Simulation summary

| Crystal | System | Theory | Shortest adsorbate–surface Al–Cu distance [Å] |
|---|---|---|---|
| AlCl3 on the bare copper (100) surface | molecular adsorption, coverage 0.99 nm⁻² | vdW-DF2 | 2.66 |